DFT results

tetragonal ordered RbNa₀.₅Li₀.₅Te in P-4m2, no. 115
functional: DFT-HSE06
calculated smallest direct gap: 3.03 eV

tetragonal Ag₂HgSiSe₄ in I-42m, no. 121
functional: HSE06+D3
E_form: -0.3 eV atom⁻¹

tetragonal BaSnN₂ in I-42d, no. 122
functional: DFT-r2SCAN
cell volume per atom: 19 Å³/atom

CsKH2 in P63/mmc
functional: r2SCAN+rVV10
ρ: 2.78 g/cm3
formation energy ΔE_cp relative to the most competing phases: 15 meV per atom
cohesive energy per atom: 1.88 eV atom⁻¹

monoclinic LiZnNiF₆ in Pc, no. 7
functional: r2SCAN+U
ρ: 4.28 g/cm3
formation energy ΔE_cp relative to the most competing phases: 15 meV per atom

RbTiCl3 in R-3c
functional: r2SCAN+U+rVV10
E_form: -2.1 eV atom⁻¹
expt.: RbTiCl3 (phase not stated): formation enthalpy = -246.6 kcal/mol

orthorhombic Ti₅VGe₂B in Amm2, no. 38
functional: DFT-r2SCAN
net magnetization: 0.0 μB per atom

Ba3Cr2O8 in R-3m
functional: DFT-r2SCAN
ρ: 5.25 g/cm3
formation energy ΔE_cp relative to the most competing phases: -35 meV per atom
cohesive energy per atom: 5.48 eV atom⁻¹
expt.: density = 5.25 g/cm³ (hexagonal, 298 K)

monoclinic CrTiCl₄ in C2/c, no. 15
functional: r2SCAN+U+rVV10
E_form: -1.6 eV atom⁻¹

orthorhombic Y₃Rh in Pnma, no. 62
functional: DFT-PBE
modulus of rigidity (G): 17 GPa
Young's modulus: 47 GPa

rhombohedral CsB₆S₃ in R-3, no. 148
functional: DFT-PBE
net magnetization: 0.0 μB per atom

Eu2HF3 in Pn-3m
functional: DFT-r2SCAN
calculated smallest direct gap: 0.44 eV